Computed values

Within LDA on r2SCAN+rVV10 geometries, a short-circuited IrO$_2$(100)/Hf$_{0.5}$Zr$_{0.5}$O$_2$(001)/IrO$_2$(100) capacitor with a polar Pca2_1 film and O-terminated electrodes (8 cation planes thick, ordered alloy, rutile IrO2 strained to fit the film, abrupt single-domain model, polarization counted from cubic fluorite, with 1/2 O removed and 1/2 F added for each outermost cation at its top interface, polarized away from the top interface) (remark: the same calculation in HSE06 missed its lab check) is found to have an electron barrier Φ$_e$ at the interface with negative bound polarization charge of 2.31 eV, an electron Schottky barrier height with polarization pointing toward the interface of 1.19 eV, an E$_F$ − E$_V$ at the interface that the polarisation points away from of 1.66 eV and a p-type Schottky barrier with polarisation pointing towards the interface of 2.78 eV.